At the ωB97M-V/SMD//B3LYP-D4 with no outer waters level, the aqueous conversion of [Cu(C8H4O4)(H2O)2]⁻ (T-shaped, singlet, ligand bound by 1 carboxyl O) to [Cu(C8H4O4)(H2O)]⁻ (linear, singlet, ligand bound by 1 carboxyl O) (balanced by liquid water; ligand, in any protonation state: phthalate) (remark: not checked against measurements) shows a ΔG°(25 °C) of -1.8 kJ/mol.
According to DD-PBE0 on HSE06 geometries, a La-for-Hf substitution neighboring a W-for-Hf substitution in ordered Hf₀.₅Zr₀.₅O₂ (space group Pc) (polar orthorhombic phase, Hf and Zr in alternate (001) planes, charge -2, spin 3/2, about C1 symmetry, nucleus: Zr with 7 O at 2.08 to 2.22 Å, 3.43 Å from the atom with the most spin) (remark: not checked against measurements; the sign means little, as η is near 1) has a ⁹¹Zr quadrupole coupling constant CQ of -19.0 MHz.
According to RPBE//r2SCAN+rVV10, the reaction Ba* + 2 F* + SiH4(g) → Ba vacancy + BaHF(g) + SiH3F(g) at a top Ba atom (originally bonded to 7 F) on BaF₂(111) surface (periodic surface cell, 1.48 nm² in area) (remark: r2SCAN+rVV10 missed its lab check on which materials etch) has an overall energy of reaction per atom etched of 5.60 eV.
According to r²SCAN, an O atom (bonded to 3 Ga; 2.62 Å from the defect) at interstitial H (charge +1; as a hydroxyl; nearest metals Ga at 2.5 Å, In at 2.6 Å, Ga at 2.6 Å, In at 2.6 Å and Ga at 2.7 Å) in amorphous In-Ga oxide (In:Ga = 1:5) (remark: not checked against measurements; a learned potential made the glass; without the cell's charged background, about 0.2 eV higher per unit of positive charge; with the core hole its sign may differ) has an initial-state chemical shift of the O 1s binding energy from its mean in the defect-free film of 0.09 eV and an O 1s binding energy shift in the initial-state approximation, relative to the same atom without the defect of 0.20 eV.
At the r²SCAN level, Au on Ga's site at the As core of the 30° Shockley partial in GaAs (space group F-43m) (Burgers vector 1/6⟨112⟩, line along ⟨110⟩, glide plane (111), core structure: glide set, with its core atoms paired along the line, one defect per 16.0 Å of line) (remark: not checked against measurements) shows a (+1/0) transition level above the bulk valence band maximum for the defect in bulk material of 0.02 eV, a (0/-1) transition level above the bulk valence band maximum for the defect in bulk material of 0.27 eV and a (-1/-2) transition level above the bulk valence band maximum for the defect in bulk material of 0.57 eV.
According to r²SCAN, Mo₂C (space group Pbcn) (ζ-Fe₂N type, a < c < b, shear system (010)[100] with the other five stress components relaxed) (remark: past the first instability in r2SCAN) has a lowest zone-center optical phonon frequency at 17.5% shear strain (negative if imaginary) of -0.34 THz and a lowest zone-center optical phonon frequency at 21% shear strain (negative if imaginary) of -0.97 THz.
According to HSE06 on r2SCAN+rVV10 geometries, antipolar Pbca-ZrO₂ with 6.25% of the host cations replaced by lanthanum and 1.56% of the oxygen sites left vacant to compensate (polar-phase (111) in-plane lattice, ε∥ = -2%, this phase in its lowest-energy epitaxial orientation, single quasirandom Zr₃₀La₂O₆₃ supercell) (remark: not checked against measurements) has a highest occupied state relative to that of the polar Pca2_1 film (anion alignment) of -0.01 eV and a CBM position referenced to the CBM of the polar Pca21 film, using anion alignment of -0.22 eV.
According to LAK on r2SCAN geometries, an O atom (bonded to 4 Zn; 3.04 Å from the defect) at an O vacancy holding one H (charge +1; as H on metal; the missing O was bonded to 2 In and 2 Zn; nearest metals Zn at 2.0 Å, In at 2.3 Å, In at 2.3 Å, Zn at 3.0 Å and Zn at 3.1 Å) in a-InGaZnO (In:Ga:Zn = 2:1:3) (remark: such values missed their lab check; a learned potential made the glass) has a C_Q (e²qQ/h) of ¹⁷O of -2.78 MHz.
According to rev-vdW-DF2, the band of the Si-O stretch of OH bonded to Si (mixed with the bend of OH bonded to Si; motion of the slab's own bonds; 5 modes per cell) at the reacting site before the step Zn-O-H* + HfCl4 → Zn-O-HfCl3* + HCl (earlier: ZnMe2 binds at O-H and loses Me as CH4, then H2O replaces the grafted group's Me with OH, releasing CH4) on α-cristobalite SiO₂(101) slab bearing 4.9 single silanols (≡Si-OH) per square nanometer of surface (computational cell 1.6 nm² in area) (remark: such values missed their lab check in r2SCAN+rVV10) has an intensity-weighted average harmonic wavenumber of 902 cm-1.
At the rev-vdW-DF2 level, the reaction CH3O* → HCHO* + H* on Si-terminated Mo5Si3(110) (remark: not checked against measurements) shows a reaction energy with each species adsorbed separately of -0.02 eV.
At the r2SCAN+rVV10 level, the band of the antisymmetric C-H stretch of CH3 bonded to C (2 modes per cell) at the reacting site after the step Si-H* + Hf(NEtMe)4 → Si-NEtMe* + HfH(NEtMe)3 on dimerized Si(100) slab (2×1 reconstruction, one terminal H per dimer atom) (computational cell 1.2 nm² in area) (remark: not checked against measurements; the product may have lower forms) shows an out-of-plane IR intensity per cell of 10 km/mol.
According to r2SCAN on r2SCAN+rVV10 geometries, a surface Co atom (bonded to 9 Co, and to C of the adsorbate; 0.4 Å above the adsorbate-free surface's top heavy atom) beside intact adsorbed 1,3-dimethylimidazol-2-ylidene on clean Co(0001) surface (at a coverage of 1.19/nm²) has a Bader charge on Co in the ground state of 0.09 e, a net Bader charge of the core-ionized cobalt atom, core-hole charge included of 0.00 e, a ground-state spin moment localized on Co of 1.59 μ_B and a spin magnetic moment localised on the cobalt site with the core-level vacancy present of 0.42 μ_B.